Simulation summary

Compound; Symmetry; System; Theory; Remark; Result
hafnium titanate; Pc; neutral hydrogen interstitial defect, 24-atom cell; PBEsol; -; "net spin moment of the cell 1.001 μB; largest spin moment on one atom 0.404 μB"
SnGeO4; Pmn2_1; neutral tin monovacancy, 24-atom cell; rSCAN; -; "net spin moment of the cell 4 μB; largest spin moment on one atom 0.636 μB"
strontium sulfite; P2_1/m; substitutional boron impurity at the sulfur site, 1 in 6; r2SCAN; -; "net spin moment of the cell 1 μB; largest spin moment on one atom 0.189 μB"
Li4MoCrO8; Amm2; neutral Cr-on-Li antisite (site 2 of 3), 28-atom cell; PBEsol; -; "net spin moment of the cell 5 μB; largest spin moment on one atom 2.074 μB"
MgS; P3m1; neutral Mg vacancy (site 6 of 8), 64-atom cell; PBE; -; "net spin moment of the cell 2 μB; largest spin moment on one atom 0.378 μB"
NiAs-type MgTe; P63/mmc; Bi substituting for Te, 1 in 24; PBEsol; doubtful; "net spin moment of the cell 0.256 μB; largest spin moment on one atom 0.043 μB"
AlB3N2P2; Cm; neutral phosphorus monovacancy (3-fold site), 32-atom cell; PBE+D3(BJ); doubtful; "net spin moment of the cell 0.403 μB; largest spin moment on one atom 0.018 μB"
baddeleyite-type hafnium oxide; -; substitutional tantalum impurity at the hafnium site, 25% Ta; revPBE; -; "net spin moment of the cell 0.998 μB; largest spin moment on one atom 0.578 μB"
Rb3CuO2; P2_1/c; neutral hydrogen interstitial defect, 24-atom cell; PBEsol; doubtful: the moment doesn't fit the electron count, so bands are partly filled on this k-mesh; "net spin moment of the cell 0.833 μB; largest spin moment on one atom 0.037 μB"
AlBP2; P3m1; substitutional germanium impurity at the boron site (site 3 of 3), 1 in 9; r2SCAN; doubtful; "net spin moment of the cell 0.126 μB; largest spin moment on one atom 0.019 μB"
Cs4PdPtC4; P-3m1; substitutional cobalt impurity at the palladium site, 1 in 4; optB88-vdW; doubtful; net spin moment of the cell 1 μB
GeSiO4; Cmmm; neutral silicon monovacancy, 48-atom cell; PBEsol; doubtful: the moment doesn't fit the electron count, so bands are partly filled on this k-mesh; "net spin moment of the cell 3.324 μB; largest spin moment on one atom 0.393 μB"
InS; -; P substituting for S in a sheet, 25% P; r2SCAN; -; "net spin moment of the cell 1 μB; largest spin moment on one atom 0.279 μB"
Sn3ZnO4; Pmm2; substitutional chlorine impurity at the oxygen site (next to 2 Zn), 1 in 16; PBEsol; doubtful; "net spin moment of the cell 0.110 μB; largest spin moment on one atom 0.016 μB"
Ga4TeSe2S; P3m1; substitutional nitrogen impurity at the sulfur site, 1 in 4; PBE+D3; doubtful; "net spin moment of the cell 0.220 μB; largest spin moment on one atom 0.060 μB"
SnSi5C6; P3m1; substitutional phosphorus impurity at the carbon site (site 2 of 6), 1 in 24; BLYP; doubtful; "net spin moment of the cell 0.250 μB; largest spin moment on one atom 0.008 μB"